r2SCAN gives InRhBa₃ (space group C2/m) an electric field gradient V_zz at Rh of 4.48 ×10²¹ V/m², an EFG asymmetry parameter η at the Rh site of 0.29, an electric field gradient V_zz at In of -7.98 ×10²¹ V/m², an EFG asymmetry parameter η at the In site of 0.61, an In quadrupolar coupling constant C_Q (absolute value) of 149 MHz and a frequency of the uppermost In NQR line of 24.0 MHz.
r2SCAN predicts that La2Pd8As (space group Amm2) has an electric field gradient V_zz at La of 4.29 ×10²¹ V/m², an EFG asymmetry parameter η at the La site of 0.69, a La quadrupolar coupling constant C_Q (absolute value) of 21.4 MHz, a frequency of the uppermost La NQR line of 4.35 MHz, an electric field gradient V_zz at As of 4.19 ×10²¹ V/m² and an EFG asymmetry parameter η at the As site of 0.21.
r2SCAN gives Pb₃Se₂O₆Cl₂ (space group C2/c) an electric field gradient V_zz at Se of -36.0 ×10²¹ V/m², an EFG asymmetry parameter η at the Se site of 0.21, an electric field gradient V_zz at Cl of -3.75 ×10²¹ V/m², an EFG asymmetry parameter η at the Cl site of 0.47, a Cl quadrupolar coupling constant C_Q (absolute value) of 7.42 MHz and a frequency of the uppermost Cl NQR line of 3.84 MHz.
r2SCAN gives Y₅As₂O₁₀Br (space group C2/m) an electric field gradient V_zz at As of -25.0 ×10²¹ V/m², an EFG asymmetry parameter η at the As site of 0.21, an As quadrupolar coupling constant C_Q (absolute value) of 188 MHz, a frequency of the uppermost As NQR line of 94.7 MHz, an electric field gradient V_zz at Br of 9.96 ×10²¹ V/m² and an EFG asymmetry parameter η at the Br site of 0.26.
r2SCAN+rVV10 gives BaIn2Sb2 (space group R-3m) an electric field gradient V_zz at Ba of 1.28 ×10²¹ V/m², an EFG asymmetry parameter η at the Ba site of 0.00, a Ba quadrupolar coupling constant C_Q (absolute value) of 7.32 MHz, a frequency of the uppermost Ba NQR line of 3.66 MHz, an electric field gradient V_zz at In of -8.84 ×10²¹ V/m² and an EFG asymmetry parameter η at the In site of 0.00.
r2SCAN+U gives PuInK₂Cl₆ (space group P2₁/c) an electric field gradient V_zz at K of 1.10 ×10²¹ V/m², an EFG asymmetry parameter η at the K site of 0.67, a K quadrupolar coupling constant C_Q (absolute value) of 1.61 MHz, a frequency of the uppermost K NQR line of 0.864 MHz, an electric field gradient V_zz at In of -1.68 ×10²¹ V/m² and an EFG asymmetry parameter η at the In site of 0.62.
r2SCAN gives ZnZr₃C (space group Cmmm) an electric field gradient V_zz at C of 0.18 ×10²¹ V/m² and an EFG asymmetry parameter η at the C site of 0.76.
r2SCAN predicts that GaCrTaC (space group P3̄m1) has an electric field gradient V_zz at Ta of 6.19 ×10²¹ V/m², an EFG asymmetry parameter η at the Ta site of 0.00, a Ta quadrupolar coupling constant C_Q (absolute value) of 474 MHz, a frequency of the uppermost Ta NQR line of 102 MHz, an electric field gradient V_zz at Cr of 0.95 ×10²¹ V/m² and an EFG asymmetry parameter η at the Cr site of 0.00.
r2SCAN predicts that La2Ag2Ga3 (space group C2/m) has an electric field gradient V_zz at La of 3.30 ×10²¹ V/m², an EFG asymmetry parameter η at the La site of 0.26, a La quadrupolar coupling constant C_Q (absolute value) of 16.4 MHz, a frequency of the uppermost La NQR line of 3.50 MHz, an electric field gradient V_zz at Ag of -3.49 ×10²¹ V/m² and an EFG asymmetry parameter η at the Ag site of 0.19.
r2SCAN gives Pt₅Sr₂Si₃ (space group Ibam) an electric field gradient V_zz at Sr of -2.23 ×10²¹ V/m², an EFG asymmetry parameter η at the Sr site of 0.57, a Sr quadrupolar coupling constant C_Q (absolute value) of 16.4 MHz and a frequency of the uppermost Sr NQR line of 2.66 MHz.
r2SCAN gives La2SbO2 (space group I4/mmm) an electric field gradient V_zz at La of 5.00 ×10²¹ V/m², an EFG asymmetry parameter η at the La site of 0.00, a La quadrupolar coupling constant C_Q (absolute value) of 24.9 MHz, a frequency of the uppermost La NQR line of 5.34 MHz, an electric field gradient V_zz at Sb of -36.0 ×10²¹ V/m² and an EFG asymmetry parameter η at the Sb site of 0.00.
r2SCAN gives In₃Gd₅O (space group I4/mcm) an electric field gradient V_zz at O of -0.04 ×10²¹ V/m², an EFG asymmetry parameter η at the O site of 0.37, an O quadrupolar coupling constant C_Q (absolute value) of 0.026 MHz and a frequency of the uppermost O NQR line of 0.008 MHz.
r2SCAN+U gives Na₂VCO₇P (space group P2₁) an electric field gradient V_zz at V of -8.26 ×10²¹ V/m², an EFG asymmetry parameter η at the V site of 0.32, a V quadrupolar coupling constant C_Q (absolute value) of 10.4 MHz, a frequency of the uppermost V NQR line of 2.20 MHz, an electric field gradient V_zz at C of 2.80 ×10²¹ V/m² and an EFG asymmetry parameter η at the C site of 0.29.
r2SCAN predicts that SrAg6Ga4 (space group P-6m2) has an electric field gradient V_zz at Sr of -1.31 ×10²¹ V/m², an EFG asymmetry parameter η at the Sr site of 0.00, a Sr quadrupolar coupling constant C_Q (absolute value) of 9.69 MHz and a frequency of the uppermost Sr NQR line of 1.62 MHz.
r2SCAN+rVV10 gives ZrInSe₂ (space group P3̄m1) an electric field gradient V_zz at In of 3.84 ×10²¹ V/m², an EFG asymmetry parameter η at the In site of 0.00, an In quadrupolar coupling constant C_Q (absolute value) of 71.6 MHz, a frequency of the uppermost In NQR line of 11.9 MHz, an electric field gradient V_zz at Zr of -2.49 ×10²¹ V/m² and an EFG asymmetry parameter η at the Zr site of 0.00.
r2SCAN predicts that Ta₁₂O₃₃P (space group C2) has an electric field gradient V_zz at P of 2.00 ×10²¹ V/m² and an EFG asymmetry parameter η at the P site of 0.28.